r2SCAN+rVV10 run on Mn₂CrSbS₆ (space group C2/c) (remark: the magnetic order is undecided) finished: largest atomic magnetic moment = 4.01 μ_B, magnetisation μ0M = 0.40 T, magnitude of the spin polarisation of the Fermi-level density of states = 22 %, E(lowest non-FM order) − E(FM) = -3 meV per magnetic atom
rev-vdW-DF2 run on LiSn₂As₂ (space group R3m) finished: calculated Eg = 0.0 eV
r²SCAN run on Nb₂MoZn₆ (space group P-3m1) finished: ρ = 8.66 g/cc, ΔE vs. competing phases = 2 meV per atom, cohesive energy of the solid = 3.22 eV/atom, N(EF) = 0.46 per eV per atom
r2SCAN+rVV10 run on TiGeMoS₄ (space group P-1) finished: net spin moment = 0.0 Bohr magnetons per atom
HSE06 run on Fe₃GaO₆ (space group Pna2₁) finished: formation energy from the elements = -1.8 eV/atom
r²SCAN run on TlMgGaF₆(101) slab (space group Imma) finished: surface energy σ = 0.6 J/m2
r²SCAN run on CuF₂·2H₂O (space group Pna2₁) finished: rigidity modulus = 17 GPa, Young's modulus E = 42 GPa
r²SCAN run on MgMn₂B₄(110) slab (space group Immm) finished: surface energy σ = 2.1 J/m2
r²SCAN run on Mg₂Pd₂H (space group Cmce) finished: ρ = 6.53 g/cc, ΔE vs. competing phases = 21 meV per atom, cohesive energy of the solid = 3.34 eV/atom, N(EF) = 0.26 per eV per atom
r2SCAN+rVV10 run on Ag₄Se (space group P2₁) finished: ρ = 9.04 g/cc, ΔE vs. competing phases = 19 meV per atom, cohesive energy of the solid = 3.13 eV/atom, N(EF) = 0.14 per eV per atom
r²SCAN run on HfVZn₂ (space group R3m) finished: formation energy from the elements = -0.2 eV/atom
r²SCAN run on Y₂NbO₅ (space group P-1) finished: ρ = 5.45 g/cc, ΔE vs. competing phases = 112 meV per atom, cohesive energy of the solid = 7.03 eV/atom